Simulation summary

Within rev-vdW-DF2, the neutral H interstitial in triclinic Ge5 Si1 Sn6 [P1, No. 1] (24-atom cell) (remark: doubtful) is found to have a density of states within about 0.4 eV of the Fermi energy of 0.161 states/eV per atom.